Crystal  System  Functional  Density of electronic states g(E) within roughly 0.2 eV on either side of the Fermi level [states/eV per atom]  Adhesion energy between the two layers [J m⁻²]
TaS<sub>2</sub>  nanosheet, two layers, turned 180°, S over S  r2SCAN+D3(BJ)  0.505  0.305